tetragonal PtIr2Rh9 [P4/mmm] by r2SCAN → unscreened intraband plasma energy 7.89 eV, lowest principal unscreened plasma frequency 7.14 eV, energy of the lowest-lying plasmon 9.05 eV, negative of the ratio of the real to the imaginary part of the permittivity at 633 nm 1.1, fraction of incident sunlight absorbed by an opaque specimen 17 %, daylight transmission at 10 nm thickness 10 %
hexagonal Ir12La2P7 [P-6] by r2SCAN → unscreened intraband plasma energy 1.84 eV, lowest principal unscreened plasma frequency 1.68 eV, fraction of incident sunlight absorbed by an opaque specimen 50 %, daylight transmission at 10 nm thickness 22 %, spectral extent of optical hyperbolicity 0.00 eV, average interband ε₂ between 800 and 2500 nm 24